crystal; symmetry; case; theory; remark; smallest-magnitude principal value of the ¹³⁹La hyperfine tensor [MHz]; intermediate-magnitude principal value of the ¹³⁹La hyperfine tensor [MHz]; largest-magnitude principal value of the HFC tensor A(¹³⁹La) [MHz]
hexagonal La2O3; P-3m1; Y on La's site next to a vacancy of O, charge -1, spin 1/2, on the O site with 6 La at a mean 2.73 Å, about C1 symmetry, nucleus: La with 7 O at 2.35 to 2.83 Å, 3.84 Å from the atom with the most spin; HSE06; "this charge is never the stable one; the defect's images may have set the spin's place; the isotropic part lacks core polarization"; -2.94; -13.2; -15.3